Co$_{3}$Hf$_{2}$Si$_{4}$ (space group Pbcn), (110) slab, Hf termination above Si / r²SCAN / direction-averaged surface stress (tensile positive) 3.1 N/m
IrRh$_{4}$Y$_{5}$ (space group P4/mmm), (001) slab, a half layer of Y termination above Rh, Y, Rh, Y and Ir / r²SCAN / direction-averaged surface stress (tensile positive) 3.6 N/m
Ni2In3 (space group P-3m1), (11-20) surface, ending in Ni2In3 over Ni2In3 / r²SCAN / direction-averaged surface stress (tensile positive) 2.0 N/m
Pd$_{4}$Sb (space group I4/m), (121) slab, Pd$_{4}$Sb termination above Pd$_{4}$Sb / r²SCAN / direction-averaged surface stress (tensile positive) 2.4 N/m
Sn$_{7}$Cu$_{2}$Ca$_{6}$ (space group C2/m), (100) slab, Ca termination above Sn / r²SCAN / direction-averaged surface stress (tensile positive) 0.3 N/m
MgCaBa$_{4}$ (space group P4/mmm), (101) slab, Ba termination above Ba and CaMg / r²SCAN / direction-averaged surface stress (tensile positive) 0.3 N/m
SnPd$_{3}$Mg$_{2}$ (space group P-3m1), (10-10) slab, a half layer of PdSn termination above MgPd / r²SCAN / direction-averaged surface stress (tensile positive) 1.6 N/m
Zr$_{3}$Sc$_{2}$C$_{4}$ (space group C2/m), (001) slab, Sc termination above C / r²SCAN / direction-averaged surface stress (tensile positive) 0.8 N/m
BiSiTe3 (space group R-3), (01-15) surface, ending in Te over Te, Bi, Si and Te / r2SCAN+rVV10 / direction-averaged surface stress (tensile positive) 0.2 N/m
HgGeSe (space group P21/m), (100) surface, ending in Hg over Se / r2SCAN+rVV10 / direction-averaged surface stress (tensile positive) 0.8 N/m
WGe2 (space group I4/mmm), (101) surface, ending in Ge over W / r²SCAN / direction-averaged surface stress (tensile positive) 2.7 N/m
ordered In$_{0.5}$Al$_{0.5}$As (space group R3m), (11-20) slab, InAlAs$_{2}$ termination above InAlAs$_{2}$ / r2SCAN+rVV10 / direction-averaged surface stress (tensile positive) 0.7 N/m
Rh$_{2}$BaP$_{2}$ (space group I4/mmm), (101) slab, P termination above Rh / r²SCAN / direction-averaged surface stress (tensile positive) 0.5 N/m
ReMgSr$_{2}$O$_{6}$ (space group C2/m), (31-1) slab, O termination above O / r²SCAN / direction-averaged surface stress (tensile positive) 0.1 N/m
InFe$_{2}$CuSe$_{4}$ (space group I-42m), (001) slab, a half layer of Fe termination above 2 Se / r²SCAN / direction-averaged surface stress (tensile positive) -0.5 N/m
Ga$_{2}$Rh$_{4}$FeY (space group P4/mmm), (112) slab, 2 Rh termination above YFeGa$_{2}$ / r²SCAN / direction-averaged surface stress (tensile positive) 2.9 N/m